Computed values

We ran PBEsol on TaWC2 [C2/m] (+4.5% shear strain between [001] and [010]) and found that its density of states within about 0.4 eV of the Fermi level is 0.387 states/eV per atom, its energy relative to the unstrained cell is 8.403 meV/atom and its shear stress is 6.080 GPa.

We ran PBE+D3(BJ) on Ta2SSe3 [R3m, no. 160] (remark: doubtful: the average over energy may be far from the value at the Fermi level itself, and can even change the other way) and found that its density of states within about 0.4 eV of the Fermi level is 0.621 states/eV per atom.

We ran PBE+D3(BJ) on VZr3S8 [P2/m, no. 10] and found that its density of states within about 0.4 eV of the Fermi level is 0.308 states/eV per atom, its spin polarisation near the Fermi level is 74.55 % and its largest spin moment on one atom is 1.038 μB.

We ran PBEsol on Al3Zr4C6 [P63/mmc, no. 194] (P = 2.5 GPa) and found that its density of states within about 0.4 eV of the Fermi level is 0.096 states/eV per atom.